{"compound": "cubic MgO", "space_group": "Fm-3m", "system": "Rh_Mg center, charge +1", "method": "PBEsol", "distance from Rh to O (the 6 nearest O) [Å]": 2.07, "stretching force constant between Rh and O (the 6 nearest O) [eV/Å²]": 8.4}